Computed values

ordered Sn0.25Si0.75O2 (space group Cmmm); PBE; density 5.027 g/cm³; average distance from each atom to its closest neighbor 1.821 Å; length of lattice vector a 6.094 Å; lattice parameter b 6.290 Å; lattice parameter c 5.704 Å; average of the 6 shortest interatomic distances from the Si site 1.827 Å
AlB3N4 (space group Imm2); PET-OMAD-S+D3(BJ) (machine-learned potential); volume 9.4 Å3/atom